crystal  symmetry  system  method  remark  result
RhAl  Pm-3m  Re on Al's site  optB86b-vdW on r2SCAN geometries  not checked against measurements  solution energy of Re relative to bulk Re and bulk Al 4.29 eV
polar orthorhombic hafnia  Pca2<sub>1</sub>  Mg–Sc defect pair (Mg<sub>Hf</sub>–Sc<sub>Hf</sub>), most stable geometry for each charge state  HSE06  not checked against measurements  P<sub>min</sub> (q = -1, E<sub>F</sub> at VBM), lowest principal value of the elastic dipole tensor P<sub>ij</sub> (P > 0 for expansion) -5.5 eV; intermediate principal value of the force dipole tensor (elastic dipole, positive for dilation of the crystal) in the -1 charge state, E<sub>F</sub> at the valence band top 6.0 eV; largest principal value of the elastic dipole tensor in charge state -1 with the Fermi level at the VBM (positive for lattice expansion) 10.3 eV